{"compound": "Si₂(CN₂)N₂", "space_group": "Aea2, No. 41", "system": "W interstitial (Wᵢ)", "method": "HSE06", "(0/-) level relative to the valence band maximum [eV]": 4.04, "(0/-) level's depth below the conduction band minimum [eV]": 1.75, "(-/3-) level relative to the valence band maximum [eV]": 5.10, "(-/3-) level's depth below the conduction band minimum [eV]": 0.69}
{"compound": "monoclinic ZrO₂", "system": "Nb–Mg complex (Nb(Zr)–Mg(Zr))", "method": "PBE0", "remark": "the host may rearrange around Mg_Zr–Nb_Zr(+2); the host may rearrange around Mg_Zr–Nb_Zr(+1)", "(2+/+) level relative to the valence band maximum [eV]": 0.92}